Q: What does MVS give for the (10-10) face of MgRh₃In₂ [P-3m1, No. 164] (slab thickness = 7.7 Å) (remark: doubtful)?
A: The workfunction is 4.28 eV.

Q: What does DFT (PBEsol) give for a film, in (11-20) orientation, of LaScNi₂Si₂ (≈8-Å-thick layer with the outermost La substituted by Lu, indices in the ordered crystal's lattice basis)?
A: The workfunction is 4.18 eV.

Q: What does mTASK give for the (101) surface of ZrTa2Al4 [I4/mmm] (8.4 Å film)?
A: The workfunction is 4.20 eV.

Task: estimate the r2SCAN+rVV10 result for the (0001) face of Fe₇Co₂ [P-3m1, No. 164] (slab thickness = 7.3 Å).
Answer: workfunction 3.80 eV

Task: estimate the DFT (PBEsol) result for the (10-10) face of Sc₄RuZnGa₂ [R-3m, No. 166] (slab thickness = 4.0 Å).
Answer: workfunction 3.43 eV

Q: What does DFT-LDA give for the (001) face of monoclinic NiTi (slab thickness = 13.9 Å)?
A: The workfunction is 4.13 eV.

Task: estimate the HSE06 hybrid DFT result for the (101) face of NbRu₅Al₄ [P4/mmm, No. 123] (slab thickness = 8.9 Å).
Answer: workfunction 3.95 eV

Task: estimate the vdW-DF3-opt1 result for the (10-10) face of Ru₃Ir [P6₃/mmc, No. 194] (slab thickness = 9.3 Å).
Answer: workfunction 5.30 eV

Task: estimate the MS1 result for a film, in (001) orientation, of Ti₃In (~10 Å thick ({10-10} of the parent hexagonal lattice), outermost In replaced by Ga).
Answer: workfunction 4.01 eV

Task: estimate the HSE06 hybrid DFT result for the (11-20) face of V₄W [R-3m, No. 166] (slab thickness = 8.5 Å).
Answer: workfunction 4.93 eV

Task: estimate the DFT (PBEsol) result for the (110) face of ScAuZnAl [F-43m, No. 216] (slab thickness = 6.8 Å).
Answer: workfunction 4.15 eV

Q: What does WC give for the (11-20) face of Pt₄Cu₃Al₃ [P3m1, No. 156] (slab thickness = 6.2 Å)?
A: The workfunction is 4.67 eV.